Simulation summary

r²SCAN gives brittle cleavage parallel to the (100) crystallographic plane of cubic BaF2 (Fm-3m, cubic) (fluorite type, cut sharing a single atomic layer between the two halves, F termination top and bottom) (remark: this cut was chosen for its relaxed work, and a flat one may break fewer bonds) a surface broken bond density Db of 52.1 per nm².